## Cd2(PO4)F (C2/c)
r2SCAN meta-GGA results
volume: 13.2 Å³ per atom

## Tl₃CeF₆ (P2₁/c, monoclinic)
r2SCAN+U results
volume: 21.4 Å³ per atom

## Ra₂ZnPoO₆ (Fm3̄m, cubic)
r2SCAN meta-GGA results
volume: 14.9 Å³ per atom

## Pa₃Sb₄ (I4̄3d, cubic)
r2SCAN+rVV10 results
volume: 27.4 Å³ per atom

## MgNi₃Ga₂ (P6₃/mmc, hexagonal)
r2SCAN meta-GGA results
volume: 12.9 Å³ per atom

## TlYGeBr₆ (P312, trigonal)
r2SCAN+rVV10 results
volume: 34.7 Å³ per atom

## SrAu₅Ge₂ (Immm, orthorhombic)
r2SCAN meta-GGA results
volume: 20.6 Å³ per atom

## ordered Rb₀.₅K₀.₅CaAs (P4mm, tetragonal)
r2SCAN+rVV10 results
volume: 33.6 Å³ per atom